First-principles data

formula  space group  theory  cell volume per atom [Å³ per atom]
monoclinic GaInSSe  Pm  r2SCAN+D3(BJ)  25.5